crystal & symmetry & system & method & remark & result \\
\hline
LaRh$_2$B$_2$N & I4/mmm, No. 139 & - & r2SCAN-L & doubtful: it includes the strain energy of another functional's geometry & formation energy -1.00 eV per atom \\
ZnBi2O6 & P-31m & (11-20) surface, 10.9 Å film & MACE-MPA-0 (machine-learned potential) & - & surface energy 0.56 J/m² \\
Pt$_3$Ag$_2$ & P1, No. 1 & Li substitutional on Ag (site 3 of 4), 1 in 12 & GGA-PBEsol & - & substitution energy -1.20 eV \\
RhCo2Pt & P4/mmm & neutral H interstitial, 32-atom cell & r²SCAN & - & largest shift of a host atom 0.063 Å \\
Sc$_4$PtPd$_2$Zn & C2/m, No. 12 & - & HSE & - & volume 18.1 Å³ per atom \\
BiInO$_3$ & R3c, No. 161 & (11$\bar{2}$0) facet, 11.7 Å film & HSE & - & calculated smallest direct gap 3.698 eV \\
Zr$_3$GeO$_8$ & Fmm2, No. 42 & P substitutional on O (3-fold site), 1 in 16 & TASK & - & net spin moment of the cell 0.997 μB; largest spin moment on one atom 0.364 μB \\
Si3As4 & P-43m & neutral As-on-Si antisite, 28-atom cell & GGA-PBEsol & - & calculated gap between filled and empty levels 0.000 eV \\
Y2Ir3AuSi4 & C222 & neutral Si-on-Au antisite, 40-atom cell & GGA-PBEsol & - & density of states within about 0.4 eV of the Fermi level 0.509 states/eV per atom \\
PbGeI$_4$ & C2/m, No. 12 & nanosheet, 1 layer & HISS+SOC & - & ionization potential 6.76 eV \\
cubic GaN & - & neutral N interstitial, 32-atom cell & GGA-PBEsol & - & largest shift of a host atom 0.648 Å \\
MgAuIn & F-43m & (110) surface, 4.5 Å film & r2SCAN+SOC & - & density of states within about 0.2 eV of the Fermi level 0.647 states/eV per atom \\
AgNCO & P2$_1$/m, No. 11 & nanosheet, 2 layers & vdW-DF-C09 & - & electron affinity 4.21 eV \\
Mg$_2$Ta$_2$Ir$_3$ & R$\bar{3}$m, No. 166 & neutral vacant Ir site (11-fold site), 28-atom cell, from the pure elements & r²SCAN & - & formation energy 3.54 eV \\
Hf$_2$PdNi$_9$ & P4/mmm, No. 123 & neutral vacant Ni site (site 3 of 4), 48-atom cell, from the pure elements & r²SCAN & - & formation energy 1.48 eV \\
CaZnPtGe$_2$ & I$\bar{4}$m2, No. 119 & - & r²SCAN & - & density of states within about 0.4 eV of the Fermi level 0.316 states/eV per atom \\
Hf$_3$Zr$_3$VBi$_2$ & P31m, No. 157 & Ta substitutional on Zr, 1 in 9 & GGA-PBEsol & doubtful: the cells may differ in a second way, such as a distortion that only some of them made, so their differences needn't come from the stated change & density of states within about 0.4 eV of the Fermi level 0.792 states/eV per atom \\
CoPt$_5$ & P$\bar{6}$2m, No. 189 & Au substitutional on Pt (next to 2 Co and 10 Pt), 1 in 30 & optPBE-vdW & - & density of states within about 0.4 eV of the Fermi level 1.462 states/eV per atom; spin polarisation near the Fermi level -35.49 %; largest spin moment on one atom 2.084 μB \\
ScZrN2 & R-3m & (10-10) surface, 9.2 Å film & DFT-LDA & - & density of states within about 0.2 eV of the Fermi level 0.415 states/eV per atom \\
BaMnFeP2 & I-4m2 & As substituting for P, 1 in 10 & GGA-PBEsol & - & lattice constant a 3.787 Å; lattice constant c 12.29 Å; mean distance from the doped site to its 4 nearest neighbours 2.315 Å; change in volume per atom 1.095 % \\
Sn$_3$Se$_4$ & R$\bar{3}$m, No. 166 & neutral O at an interstitial site, 28-atom cell & r2SCAN+rVV10 & - & largest shift of a host atom 0.598 Å \\
hexagonal perovskite Ba$_3$CaRu$_2$O$_9$ & - & - & WC & not the ground state & largest spin moment on one atom 1.178 μB \\
Ta2Pd9Ni & P4/mmm & neutral Ni vacancy, 48-atom cell, from the pure elements & r2SCAN+rVV10 & doubtful: it includes the strain energy of another functional's geometry & formation energy 0.60 eV \\
Sr$_3$Au$_4$Cu$_2$ & C2/m, No. 12 & neutral vacant Cu site, 27-atom cell, from the pure elements & r2SCAN+rVV10 & - & formation energy 0.12 eV \\